DFT results

formula	space group	case	method	remark	result
Ag4SF2	I4/mmm	-	revPBE0	-	calculated band gap 2.87 eV
Nb2 V2 W1	No. 166	-	r2SCAN	-	elastic stiffness constant C33 239.7 GPa; elastic stiffness constant C44 55.22 GPa; Poisson's ratio from the Hill-averaged bulk and shear moduli 0.426; vL (polycrystal) 4.959 km s⁻¹; shear sound speed (polycrystalline) 1.779 km s⁻¹; θD from elastic constants 240.7 K
C6H6N2O2Te	No. 2	at 2 gigapascals	PET-OMat-S+D3(BJ) (machine-learned potential)	without LO-TO splitting	highest Γ-point phonon frequency 3316 cm⁻¹
RuFeP2	P21/m	+1% biaxial strain in the (001) plane, other dimensions held	PBEsol+DMFT	-	maximum long-time d-shell magnetic moment in the paramagnetic phase 0.334 μ_B; largest instantaneous d-electron local moment 1.659 μ_B; QP mass enhancement 1.457
In4 S3 Te1	No. 4	-	r2SCAN	-	volume 27.5 Å3/atom
Cd3 Ga3 O14 Sb1 Si2	No. 150	-	r2SCAN	-	electron effective mass m* 0.30 m₀
Ag2NiGeSe4	I-4	spins alternating (110) planes	HSE06	doubtful	magnetization M 0.00 μB/atom
Cr1 Ru5	No. 189	-	PET-OMat-S (machine-learned potential)	-	Voigt–Reuss–Hill shear modulus 155.3 GPa; E_VRH 391.7 GPa; elastic stiffness constant C11 469.9 GPa; elastic stiffness constant C12 170.5 GPa; elastic stiffness constant C13 160.5 GPa; elastic stiffness constant C33 536.7 GPa
As1 Ga1 Rh5	No. 123	-	rVV10	-	volume 15.4 Å3/atom
La2 Pd4 Si1 Sn3	No. 115	-	PBEsol	-	lowest optical phonon frequency at Γ (imaginary shown as negative) 31.27 cm⁻¹
yttrium pyrosilicate	No. 227	[110] axis strained uniaxially by +0.5%	PBEsol	doubtful	electron effective mass m* 1.23 m₀
Zr2CrAg	P4/mmm	-2% biaxial strain in the (001) plane	PBEsol	doubtful	E_strain 6.009 meV atom⁻¹
I6 In2 Sn1	No. 146	-	PBEsol+D3(BJ)	doubtful: it includes the strain energy of another functional's geometry	formation energy -0.83 eV atom⁻¹
Au2 Nb3	No. 139	[001] axis strained uniaxially by +1.5%	PBEsol	-	D(E) averaged from about 0.2 eV below to about 0.2 eV above EF 0.686 states/eV per atom; E_strain 2.232 meV atom⁻¹; uniaxial normal stress (compression negative) 2.667 GPa
S2 Se1 Te1 W2	No. 156	under biaxial strain of -2% in the (0001) plane	MACE-MPA-0+D3(BJ) (machine-learned potential)	-	E_strain 11.20 meV atom⁻¹; average in-plane stress (tensile positive) -4.601 GPa
CsMnVCl6	P312	-	MACE-MPA-0 (machine-learned potential)	-	elastic stiffness constant C44 4.01 GPa; Poisson's ratio from the Hill-averaged bulk and shear moduli 0.317; vL (polycrystal) 3.167 km s⁻¹; shear sound speed (polycrystalline) 1.638 km s⁻¹; θD from elastic constants 171.1 K
Au3 C6 K1 N6 Rh1	No. 149	-	LDA	-	magnetization M 0.05 μB/atom
Cu3IrCd8	Pm-3m	-	r2SCAN	-	bulk modulus 71 GPa
Cd1 Cu4 S8 Sn2 Zn1	No. 5	-	HSEsol	-	calculated band gap 1.28 eV
Al1 Mn6 Ni1	No. 200	-	LDA	-	D(E) averaged from about 0.2 eV below to about 0.2 eV above EF 1.869 states/eV per atom; spin polarisation in the vicinity of the Fermi level 35.14 %; largest single-site spin moment (m_max) 2.262 μ_B
sulphur	No. 15	at 6 gigapascals	HSE06+D3	-	electron effective mass m* 0.66 m₀
LGSe	No. 49	-	r2SCAN+D3(BJ)	-	electron effective mass m* 0.52 m₀
Al1 Cu4 Li1	No. 12	-	PBEsol	-	formation energy -0.12 eV atom⁻¹
Hf4Sb2AsP	P-3m1	-	WC	-	calculated band gap 0.00 eV
Cu3 Rh5	No. 65	-	HSE06	-	D(E) averaged from about 0.2 eV below to about 0.2 eV above EF 0.745 states/eV per atom; Voigt–Reuss–Hill shear modulus 87.25 GPa; E_VRH 230.4 GPa; Poisson's ratio from the Hill-averaged bulk and shear moduli 0.321; vL (polycrystal) 5.433 km s⁻¹; shear sound speed (polycrystalline) 2.792 km s⁻¹
Br1 H1 I1 Lu1	No. 156	-	r2SCAN+D3(BJ)	-	volume 23.2 Å3/atom
B2 Ir3 Pu1	No. 191	-	r2SCAN	-	bulk modulus 261 GPa
Se1 Ta1 Te3	No. 40	-	PBEsol	-	Voigt–Reuss–Hill shear modulus 23.02 GPa; E_VRH 58.39 GPa; Poisson's ratio from the Hill-averaged bulk and shear moduli 0.268; vL (polycrystal) 3.033 km s⁻¹; shear sound speed (polycrystalline) 1.706 km s⁻¹; θD from elastic constants 188.4 K
Al2 As3 In4 N3	No. 156	-	MACE-MPA-0 (machine-learned potential)	-	volume 20.0 Å3/atom
Mo1 O12 W3	No. 107	under biaxial strain of -2% in the (110) plane	HSE06	-	unit cell dimension a 7.455 Å; c-axis lattice parameter 7.828 Å; theoretical density 6.413 g/cm3; ⟨dNN⟩ 1.804 Å; shortest O–X distance (X in the first shell) 1.704 Å; longest O–neighbour distance in the first coordination sphere 1.890 Å
MnH12TeO9	R3	at 3 GPa	mBEEF	-	calculated band gap 3.40 eV
SrNiYTaO6	F-43m	-	HSE06	-	calculated band gap 3.64 eV